DFT results

Task: estimate the HSE result for O_C near the interface of SiO2 with the polar (0001) and (000-1) faces of 4H-SiC (4.2 Å inside 4H-SiC from interface 1, SiO2/4H-SiC on the (0001) Si face) (remark: one site in one model; this method missed its lab check).
Answer: trap energy E_T − E_V for the +2/+1 transition, with E_V of 4H-SiC 1.78 eV and trap energy E_T − E_V for the +1/0 transition, with E_V of 4H-SiC 2.26 eV

Q: What does r²SCAN give for interstitial C near the interface of Al2O3 on 4H-SiC(0001) (4.0 Å into the amorphous Al2O3 from interface 2, the C face, (000-1), of 4H-SiC against Al2O3, bonded to 1 Al + 2 O at charge +2, bonded to 5 Al at charge -4) (remark: one site in one model; the glass itself may hold the carrier; includes a wider rearrangement of the stack; the defect moves or rebonds away from this site; its depth differs with its charge; the same calculation in HSE06 missed its lab check)?
A: The trap energy E_T − E_V for the -3/-4 transition, with E_V of 4H-SiC is 2.48 eV.